amorphous phase of LaAlO3, one H2O molecule; rev-vdW-DF2 on r2SCAN+rVV10 geometries (remark: not checked against measurements; a learned potential made the glass; for the intact gas, which may also react with the glass; may be too low, as a cell with no path isn't counted; in some cells the gas reacts beyond the saddle, or one of the path's saddles is unconfirmed, so the barrier may be too low, or a lower path may be missing); barrier to permeation (highest point of the easiest path through the glass, relative to the free gas, median from one cell): 1.64 eV; barrier to diffusion (highest point of the easiest path through the glass, relative to the lowest site, median from one cell): 2.60 eV
non-crystalline In-Zn oxide of metal composition In:Zn = 2:1, O atom (bonded to 2 In and 2 Zn at 1.95 to 2.44 Å), defect-free quenched configuration #8; LAK on r2SCAN geometries (remark: such values missed their lab check; a learned potential made the glass); ¹⁷O C_Q: 1.80 MHz
gaseous SeCl(NMe2), name: chloro(dimethylamido)selenium; G0W0@ωB97X-D3(BJ)//ωB97X-D3(BJ); EB of occupied level 1 (numbered from the HOMO, degenerate levels grouped): 8.9 eV; EB of occupied level 2 (numbered from the HOMO, degenerate levels grouped): 9.7 eV; EB of occupied level 3 (numbered from the HOMO, degenerate levels grouped): 11.3 eV; EB of occupied level 4 (numbered from the HOMO, degenerate levels grouped): 12.0 eV; EB of occupied level 5 (numbered from the HOMO, degenerate levels grouped): 12.6 eV; EB of occupied level 6 (numbered from the HOMO, degenerate levels grouped): 13.8 eV
amorphous In-Ga-Zn-O (In:Ga:Zn = 10:1:1), In atom (neighbours O at 2.06, 2.09, 2.13, 2.16 and 2.23 Å; nearest metal In at 3.20 Å; 2.72 Å from the defect) at interstitial H (charge +1; as a hydroxyl; nearest metals In at 2.7 Å, In at 2.7 Å, In at 2.7 Å, In at 3.2 Å and In at 3.2 Å); r2SCAN ΔSCF (remark: not checked against measurements; a learned potential made the glass; the structure isn't a minimum in HSE06; without the cell's charged background, about 0.2 eV higher per unit of positive charge); In 3d core-level shift (CLS) from the mean In binding energy in the pristine film: 0.36 eV
alpha-quartz SiO2 in P3221, As on Si's site next to Zr on Si's site, net spin 0 μB at charge +1 and 1 μB at charge 0; DD-r2SCAN (remark: one charge is never the lowest (negative U); such values missed their lab check); vertical transition energy for radiative electron capture, initial charge state +1: 1.33 eV; E_abs for electron photoemission to the conduction band from q = 0 (vertical): 7.87 eV; Eem^vert (h⁺ capture, initial q = 0): 2.71 eV; vertical photoionisation energy for hole release from charge state +1: 9.26 eV
BAs (space group F-43m) doped with 5.7×10²⁰ cm⁻³ S occupying 1.56% of the As sublattice, periodic charge-neutral doping, pristine r2SCAN lattice constants, SOC not included; TASK on r2SCAN geometries (remark: not checked against measurements); Fermi level relative to the conduction band minimum in the rigid-band model of the undoped host with the same number of electrons: 0.205 eV; Fermi-level density of states N(EF) for the same number of electrons in rigid host bands: 4.4e+21 per eV per cm³
amorphous In-Zn oxide (In:Zn = 1:3), O atom (bonded to 4 Zn; 3.02 Å from the defect) at an O vacancy with one H 3.7 Å away (charge -1; as H on metal; the missing O was bonded to 4 Zn; the metals nearest to the vacant site are Zn at 1.3 Å, Zn at 1.7 Å, Zn at 1.7 Å, Zn at 2.8 Å and In at 3.3 Å); LAK on r2SCAN geometries (remark: such values missed their lab check; a learned potential made the glass; it may ionize in a larger cell; metals trap two of the electrons, and in HSE06 such forms are almost never as stable as charge +1; includes a lasting rearrangement of the glass); ¹⁷O C_Q: 2.54 MHz
Al3Sc intermetallic in Pm-3m, no. 221, L1₂ structure, uniaxial-stress compression along [100]; RPBE; compressive load per unit instantaneous area at 0.8% axial shortening: 1.35 GPa; compressive load per unit instantaneous area at 2% axial shortening: 3.41 GPa; compressive load per unit instantaneous area at 4% axial shortening: 6.86 GPa; compressive load per unit instantaneous area at 6% axial shortening: 10.2 GPa; compressive load per unit instantaneous area at 8% axial shortening: 13.2 GPa; compressive load per unit instantaneous area at 10% axial shortening: 15.7 GPa